Calculated properties

1. In-Ga-Zn oxide (amorphous, 3:1:1 metal atomic ratio), O atom (bonded to 4 In; 3.61 Å from the defect) at an O vacancy (charge +2; the missing O was bonded to 4 In; nearest metals In at 2.2 Å, In at 2.5 Å, In at 2.6 Å, In at 2.7 Å and In at 3.1 Å): LAK on r2SCAN geometries (remark: such values missed their lab check; a learned potential made the glass) ¹⁷O quadrupole coupling C_Q (eQV_zz/h) -3.85 MHz
2. β-gallia in C2/m, H–Ca complex (H_i–Ca_Ga), charge +1, spin 1/2, on the Ga site with 6 O at a mean 2.00 Å, about C1 symmetry, nucleus: O with 3 Ga at 1.86 to 1.95 Å, 2.77 Å from the atom with the most spin: HSE06 l = 1 component of the spin population in the atom's PAW sphere 0.034 electrons
3. HfO2 in Pca21, Y on Hf's site, charge 0, spin 1/2, about C1 symmetry, nucleus: Hf with 7 O at 2.09 to 2.21 Å, 2.13 Å from the atom with the most spin: HSE06 (remark: a lower, rearranged state exists; the defect's images may have set the spin's place; the electron may be partly the host's own; the isotropic part lacks core polarization) ¹⁷⁷Hf isotropic hyperfine parameter a_iso -16.4 MHz, ¹⁷⁷Hf dipolar HFC A_dip (A∥ = A_iso + 2A_dip) -0.54 MHz
4. second transition state in the aqueous cleavage of the Si-Sb bond of SiH2(OH)-SbH2 (a cluster model of antimony-doped silicon) by F⁻ with NH4⁺, 3 further explicit waters, etchant at 1 mol/L, its parts already together, associative path; at this point: Si-Sb breaks: B3LYP-D4/C-PCM Si–Sb_LG distance (LG: leaving group) 3.611 Å, abs(ν_imag) 38 cm^-1
5. germanium dangling bond back-bonded to three germanium atoms near the interface of GeO2 with Ge(001), 0.9 Å into the Ge from interface 1, total charge 0, reaction: Ge-H + NH3 → Ge-NH2 + H2: HSE06 (remark: one path at one site in one model; an end point may not be fully relaxed; not checked against measurements) reaction energy 0.21 eV
6. 2H-WSe2 (P63/mmc) doped on the Se site to Sb/(Sb + Se) = 6.25% (2.0×10²¹ cm⁻³), bulk layered structure, periodically repeated neutral impurities, r2SCAN+rVV10 lattice of the pure host, spin-orbit coupling not included: TASK on r2SCAN+rVV10 geometries (remark: not checked against measurements) calculated band gap of the pristine host 1.395 eV
7. fluorinated bixbyite In2O3(111), with 3.4 F per nm², ligand transfer F* + AlCl(CH3)2 → Cl* + AlF(CH3)2, which hands Cl to a top In atom (originally bonded to 3 O and 3 F), 1.78 nm² cell: HSE06-D3(BJ)//r2SCAN+rVV10 (remark: r2SCAN+rVV10 missed its lab check on barriers; a higher saddle may lie on the way; a lower path may exist; the reagent may bind far more strongly at the surface's O; the saddle may be that of another motion) E(TS) − E(adsorbed state) 1.37 eV
8. bare Co(0001), ordered monolayer of the carboxylic acid C7H5F9O2 (R-COOH → RCOO* + ½ H2, R = 1H,1H,2H,2H-perfluorohexyl), 2.72 molecules per nm², 1 per cell: rev-vdW-DF2 (remark: this kind of calculation missed its lab check; such changes were mostly too negative) work function difference (coated minus uncoated) -0.62 eV
9. zinc-blende gallium(III) phosphide in F-43m, H–vacancy complex (H_i–V_Ga), charge -1, spin 1/2, about Cs symmetry, nucleus: P with 4 Ga at 2.36 to 2.38 Å, 3.8 Å from the atom with the most spin: DD-PBE0 on HSE06 geometries site spin magnetisation (Voronoi-cell integration) 0.039 electrons
10. theta-aluminium oxide in C2/m, H–H complex (H_i–H_i), charge -1, spin 1/2, about C1 symmetry, nucleus: O with 4 Al at 1.83 to 2.01 Å, 2.24 Å from the atom with the most spin: HSE06 (remark: this charge is never the stable one) l = 1 component of the spin population in the atom's PAW sphere 0.023 electrons
11. gas-phase abstraction Ti(N(CH3)2)2Cl2 + H → Ti(CH3NCH2)(N(CH3)2)Cl2 + H2: PBE0-D3(BJ)//ωB97X-D3(BJ) (remark: the same calculation in ωB97M-V missed its lab check on transition metals' reaction enthalpies) ΔH of reaction at 298 K -90.9 kJ/mol
12. In-Ga-Zn oxide (amorphous, 1:3:6 metal atomic ratio), O atom (of a hydroxyl; neighbours Ga at 1.89 Å (which has 4 O), Zn at 2.14 Å (5 O), In at 2.27 Å (5 O); H at 1.005 and 2.28 Å; 1.0 Å from the defect) at two interstitial H from a split H2 (charge 0; as one H on metal and a hydroxyl; the metals nearest to either H are Zn at 1.7 Å, Zn at 1.8 Å, Ga at 2.3 Å, Zn at 2.5 Å and In at 2.7 Å): LAK ΔSCF on r2SCAN geometries (remark: a learned potential made the glass) O 1s core-level shift (CLS) from the mean O binding energy in the pristine film 1.89 eV